Computed values

interphase-boundary diffusion of Al along the coincidence-matched Cu(111)/Ru(0001) interface (matched at 13:12 surface cells, rotated by 16.1°, Ru strained by -2.7% and -2.7%) was studied in PBEsol (remark: the same calculation in r2SCAN missed its lab check; an idealized interface), where its activation energy including any defect formation (along [-101]) equals 1.71 eV, its activation energy including any defect formation (along [1-21]) equals 1.71 eV, its activation energy in the easiest direction minus the bulk's equals -0.27 eV and its activation energy in the easiest direction minus the bulk's, plus the segregation energy equals -0.61 eV.

An H on metal at an O vacancy holding one H (charge -1; with two electrons trapped on metals) in amorphous InGaO_x (In/Ga = 1/5) was studied in LAK on r²SCAN geometries (remark: such values missed their lab check, which had only other elements; a learned potential made the glass; some sites may ionize in a larger cell; some sites aren't minima in HSE06; some sites include a lasting rearrangement of the glass; most sites are probably less stable than at charge +1), where its size of the quadrupole coupling C_Q of ²H (mean over 29 sites) equals 0.078 MHz, its size of the quadrupole coupling C_Q of ²H (lowest of 29 sites) equals 0.038 MHz, its size of the quadrupole coupling C_Q of ²H (highest of 29 sites) equals 0.116 MHz, its scatter (1σ) of the size of the quadrupole coupling C_Q of ²H (over 29 sites) equals 0.019 MHz, its size of the quadrupole coupling C_Q of ²H (mean over the 6 sites where it's bonded to 1 Ga) equals 0.080 MHz and its size of the quadrupole coupling C_Q of ²H (mean over the 13 sites where it's bonded to 2 Ga) equals 0.085 MHz.

Sc at the Σ13 (431)[-111] symmetric tilt grain boundary in bcc Mo (most stable site, one solute atom per 1.01 nm²) was studied in r2SCAN, where its shortest Sc-Mo distance from the solute equals 2.79 Å, its Bader charge of the Sc solute equals 1.45 e and its Voronoi volume of the Sc solute equals 18.9 Å³.

The reaction N-InMe2* + N2H4 → N-InMe(NHNH2)* + CH4 (co-reactant's ligand exchange; following N-H* + InMe3 → N-InMe2* + CH4; the grafted In is bonded to one N and two NH2 of the surface) on (0001) surface of β-Si₃N₄ covered with NH₂ (6.0 nm⁻²) and NH (6.0 nm⁻²) (1.50 nm² cell) was studied in HSE06-D3(BJ)//r²SCAN+rVV10 (remark: not checked against measurements), where its reaction energy (from the separated reactants to the separated products) equals -0.44 eV, its reaction energy (from the separated reactants to the separated products, at the best site found) equals -0.84 eV, its reaction energy (from the separated reactants to the adsorbed products, before desorption) equals -0.66 eV and its desorption energy of the gaseous product equals 0.22 eV.

Within RPBE on r²SCAN geometries, Rh interstitial migration in Nb (niobium metal) (No. 229) (remark: the same calculation in r2SCAN missed its lab check) is found to have an energy of the highest saddle above the substitutional guest of 3.37 eV.

Within ωB97M-V/SMD//B3LYP-D4, the aqueous cleavage of the Si-Si bond of Si(SiH3)(OH)2-SiH3 (a cluster model of silicon) by HF (no further explicit waters, etchant at 1 mol/L, direct path with no adduct) (remark: this method missed its lab check) is found to have a gas-phase electronic part of the Gibbs energy barrier at 25 °C of 116.0 kJ/mol, a continuum solvation part of the Gibbs energy barrier at 25 °C of 7.0 kJ/mol, a zero-point part of the Gibbs energy barrier at 25 °C of -1.8 kJ/mol, a thermal enthalpy part of the Gibbs energy barrier at 25 °C of -2.8 kJ/mol and an entropic (-TΔS) part of the Gibbs energy barrier at 25 °C of 34.2 kJ/mol.

A Ga atom (bonded to 4 O; 3.62 Å from the defect) at an O vacancy holding one H (charge +1; as H on metal; the missing O was bonded to 3 In and 1 Ga; nearest metals In at 2.3 Å, In at 2.4 Å, Ga at 2.4 Å, In at 2.5 Å and Ga at 2.8 Å) in amorphous In-Ga-Zn oxide (In:Ga:Zn = 2:3:1) was studied in r2SCAN (remark: such values missed their lab check; a learned potential made the glass), where its quadrupole coupling C_Q of ⁷¹Ga equals 15.3 MHz and its field-gradient asymmetry η equals 0.50.

Within BEEF-vdW on rev-vdW-DF2 geometries, an ordered monolayer of the aminosilane C10H16F9NSi (O-H* + R-SiMe2(NMe2) → O-SiMe2R* + HNMe2, R = 1H,1H,2H,2H-perfluorohexyl) on 4H-SiC(0001), with one OH on each top Si atom (remark: not checked against measurements; on the hexagonally stacked one of this polytype's two terraces; a small difference, which magnifies errors) is found to have a reaction energy per added molecule (on going from 2.04 to 2.44 per nm², negative if favourable) of 1.3 eV and a reaction energy per added molecule (on going from 2.44 to 3.05 per nm², negative if favourable) of -0.4 eV.

the Si-Si bond of SiF-Si at a corner of an H-terminated ten-atom silicon cluster (a (111) surface model), oxidized by the ClO⁻ anion in water (3 further explicit waters, etchant at 1 mol/L, multistep oxidation) was studied in LC-ωPBE-D3(BJ)/SMD//B3LYP-D4 (remark: this method missed its lab check), where its Gibbs energy of the reactant complex relative to the separated reactants (25 °C) equals 39.1 kJ/mol, its Gibbs energy of the intermediate relative to the separated reactants (adduct, 25 °C) equals 41.6 kJ/mol, its Gibbs energy of the second transition state relative to the separated reactants (Si-O forms, Si-Si breaks and O-Cl breaks, 25 °C) equals 52.4 kJ/mol and its Gibbs energy of the product complex relative to the separated reactants (25 °C) equals -435.0 kJ/mol.

Within PBEsol on rescaled RPBE geometries, F bound to a monovacancy in Co (cobalt metal) (No. 194) (ferromagnetic, vacancies in equilibrium, under 1 bar of F2, if no compound forms) (remark: not checked against measurements) is found to have a log10 of the solubility in F atoms per host atom (100 °C) of -15.9, a log10 of the solubility in F atoms per host atom (400 °C) of -10.2 and a log10 of the solubility in F atoms per host atom (800 °C) of -7.5.

Within HSE06-D3(BJ)//r²SCAN+rVV10 with a ωB97M-V cluster correction, the etch step Br2(g) → 2 Br (near the surface, with no covalent bond to it), with none of the surface's bonds parted (the first reaction of Br2 near the Si-Si back bond of (*Si)3SiCl) on (111) surface of silicon with one Cl atop every top-layer Si atom (1.15 nm² cell) (remark: not checked against measurements) is found to have an adsorption energy before reaction (negative if bound) of -0.23 eV.

Within harmonic transition-state theory on RPBE//rev-vdW-DF2, the reaction C2H6* → C2H5* + H* on Mo/Si-terminated tetragonal MoSi2(110) is found to have a log10 of the backward rate constant in s⁻¹ (300 °C, per site at unit coverages) of 9.3 and a log10 of the reaction probability per collision from the gas (300 °C) of -12.9.